{"formula": "ZrSnS4", "sg": "P21, No. 4", "case": "(100) surface plane, 6.2 Å thick film", "xc": "HSE12", "E_vac − E_CBM [eV]": 4.77}
{"formula": "Al2B2N3As", "sg": "Cm, No. 8", "case": "(010) surface plane, 6.6 Å thick film", "xc": "BLYP", "E_vac − E_CBM [eV]": 3.34}